[r²SCAN shifted to the HSE06 gap] tetragonal Li2LaGdF8 [I-4, no. 82]: refractive index in the long-wavelength limit = 1.48, high-frequency relative permittivity = 2.18, n(589 nm) = 1.48, long-wavelength refractive-index anisotropy = 0.016, double refraction for 589 nm light = 0.017, Vd = 120